First-principles data

monoclinic BiS2 (C2/m, #12)
functional: phonons at Γ and the response to a field (r²SCAN+rVV10)
zero-frequency dielectric constant ε(0) given to AMSET: 53.7
effective energy of the polar optical phonons: 25 meV

tetragonal Li2HgSnSe4 (I-42m, #121)
functional: G0W0@r²SCAN
onset energy of fast electron-initiated impact ionization (G0W0): 6.97 eV
calculated G0W0 quasiparticle gap used in the ionisation rate calculation: 2.14 eV
onset energy of fast impact ionization for holes (G0W0): 3.9 eV
G0W0 quasiparticle lifetime of electrons 15 eV above the conduction band minimum: 0.70 fs
measured: Li2HgSnSe4 (Pmn21): band gap = 1.93 eV (single crystal)

orthorhombic HfSbTe (Immm, #71)
functional: r²SCAN
mean free path above which phonons carry half of the heat at 300 K (Boltzmann transport, r²SCAN): 39.0 nm
four-phonon contribution to the total scattering rate of heat-carrying phonons at 300 K (r2SCAN): 7.39 %

tetragonal Rb5CuO2S (P4/mmm, #123), (201) face
functional: r²SCAN+rVV10
remark: may be polar
surface energy γ: 0.36 J/m²

monoclinic Ti2VO4 (C2/c, #15)
functional: r²SCANh
formation energy: -2.98 eV atom⁻¹

orthorhombic Na2AgP (Cmcm, #63)
functional: r²SCAN+rVV10
calculated E_g: 0.96 eV

YAs3S6 (R-3)
functional: HSE
calculated E_g: 2.51 eV

orthorhombic CaTi2SnO6 (Amm2, #38)
functional: r²SCAN
magnetic moment: 0.00 μ_B/atom

orthorhombic Sr2CuGa3 (Fmmm, #69), (111) face
functional: r²SCAN
workfunction: 3.24 eV

trigonal Hg2TeS (P3m1, #156)
functional: r²SCAN+rVV10
formation energy: -0.13 eV atom⁻¹

monoclinic Na3Mn2SbO6 (C2/m, #12)
functional: r²SCAN+U
bulk modulus B: 101 GPa

rhombohedral Sc5SbTe4 (R-3m, #166)
functional: r²SCAN+rVV10
density: 5.60 g cm⁻³
ΔE vs. competing phases: -1 meV per atom
energy of cohesion: 4.70 eV atom⁻¹
electronic DOS g(E_F): 0.60 per eV per atom